DFT results

beta-Si3N4, arsenic-for-nitrogen substitution, charge +1, spin 1/2, on the N site with 3 Si at a mean 1.73 Å, about C3h symmetry, nucleus: Si with 4 N at 1.72 to 1.74 Å, 4.39 Å from the atom with the most spin, mean of 6 alike by r²SCAN on HSE06 geometries (remark: this charge is never the stable one; the isotropic part lacks core polarization) -> ²⁹Si isotropic hyperfine coupling constant -1.31 MHz, anisotropic ²⁹Si hyperfine constant b (A∥ = a + 2b) -0.28 MHz
4H-SiC, pair made of a boron-for-carbon substitution and a boron-for-carbon substitution, 4H polytype, charge +1, spin 1/2, on the quasi-cubic site of C and the quasi-cubic site of C, about C1 symmetry, nucleus: Si with 3 C at 1.88 to 1.89 Å and 1 B at 1.97 Å, 1.97 Å from the atom with the most spin by PBEsol on HSE06 geometries (remark: probably depends on the cell's size; the isotropic part lacks core polarization) -> ²⁹Si isotropic hyperfine coupling constant 4.32 MHz, anisotropic ²⁹Si hyperfine constant b (A∥ = a + 2b) -4.35 MHz
diamond cubic Si (space group Fd-3m), pair made of a carbon interstitial defect and a carbon interstitial defect, charge -1, spin 1/2, about Cs symmetry, nucleus: Si with 2 C at 1.78 to 1.86 Å and 3 Si at 2.32 to 2.48 Å, 1.86 Å from the atom with the most spin, mean of 2 alike by DD-PBE0 on HSE06 geometries (remark: the isotropic part lacks core polarization) -> ²⁹Si isotropic hyperfine coupling constant 23.9 MHz, anisotropic ²⁹Si hyperfine constant b (A∥ = a + 2b) -0.66 MHz
alpha-quartz SiO2 (space group P3_221), pair made of an aluminum-for-silicon substitution and an aluminum-for-silicon substitution, charge -1, spin 1/2, about C1 symmetry, nucleus: Si with 4 O at 1.58 to 1.63 Å, 3.59 Å from the atom with the most spin by DD-PBE0 on HSE06 geometries (remark: the isotropic part lacks core polarization) -> ²⁹Si isotropic hyperfine coupling constant 1.62 MHz, anisotropic ²⁹Si hyperfine constant b (A∥ = a + 2b) -0.36 MHz
Si2N2O (space group Cmc21), O on N's site next to a vacancy of N, charge -1, spin 1/2, about C1 symmetry, nucleus: Si with 1 O at 1.65 Å, 2 N at 1.75 to 1.77 Å and 1 Si at 2.25 Å, 2.25 Å from the atom with the most spin by PBEsol on HSE06 geometries (remark: the isotropic part lacks core polarization) -> ²⁹Si isotropic hyperfine coupling constant 18.0 MHz, anisotropic ²⁹Si hyperfine constant b (A∥ = a + 2b) -3.15 MHz